1. CuGa3As2Te2 (space group No. 115), -0.5% (110) biaxial strain: GW (G0W0@r²SCAN) calculated band gap 0.73 eV
2. Mg4GeSe3S2 (space group No. 8): DFT-LDA volume 19.0 Å³ per atom
3. barium strontium fluoride (BaSrF4) (space group No. 123), superlattice with 1/1 periodicity: HLE17 mean electron effective mass 0.71 electron masses
4. Mg4La2Zn3Hg intermetallic (space group No. 38): DFT (r2SCAN) volume 23.6 Å³ per atom
5. VAl intermetallic (space group No. 11): PET-OMAD-S (machine-learned potential) shear modulus (Hill average) 79.20 GPa, Young's modulus (Hill average) 200.3 GPa, Poisson's ratio (Hill average) 0.265, longitudinal speed of sound in a polycrystal 7.280 km/s, transverse speed of sound in a polycrystal 4.120 km/s, elastic Debye temperature 567.8 K
6. NiPd5In2Sn4 intermetallic (space group No. 71): PET-OMat-S (machine-learned potential) volume 20.4 Å³ per atom
7. Ru3CN2 (space group Amm2): vdW-DF2 formation energy 0.63 eV per atom
8. Ca2ThTeS3 (space group No. 38): DFT (PBEsol) volume 27.8 Å³ per atom
9. AcSCl (space group No. 216): BEEF-vdW lowest optical phonon at the zone centre (negative if imaginary) 143.4 cm⁻¹
10. gold chromium oxide (Au2CrO2) (space group No. 164), -0.5% (0001) biaxial strain: r²SCAN+rVV10 (remark: doubtful) density of states within about 0.2 eV of the Fermi level 0.369 states/eV per atom
11. Li6OTe2 (space group Fm-3m): SevenNet-l3i5 (machine-learned potential) shear modulus (Hill average) 12.93 GPa, Young's modulus (Hill average) 33.14 GPa, elastic constant C11 52.10 GPa, elastic constant C12 11.86 GPa, elastic constant C44 9.54 GPa, Poisson's ratio (Hill average) 0.281
12. hafnium zirconium titanium selenide (HfZrTiSe6) (space group No. 149), 1.5 GPa: r²SCAN+D3(BJ) (remark: doubtful: the gap is so narrow that the bands may be crossed or inverted) calculated band gap 0.13 eV
13. Bi5SbWO12 (space group P1), +3% biaxial strain in the (010) plane: mTASK calculated band gap 3.27 eV
14. MgCu2SiS3Se (space group No. 8): DFT (r2SCAN) volume 19.4 Å³ per atom
15. thallium lead iodide (Tl2PbI4) (space group No. 12): MACE-MPA-0 (machine-learned potential) shear modulus (Hill average) 4.77 GPa, Young's modulus (Hill average) 12.21 GPa, Poisson's ratio (Hill average) 0.280, longitudinal speed of sound in a polycrystal 1.638 km/s, transverse speed of sound in a polycrystal 0.905 km/s, elastic Debye temperature 83.94 K
16. potassium sodium scandium selenide (KNa2Sc3Se6) (space group No. 8): DFT-LDA formation energy -1.64 eV per atom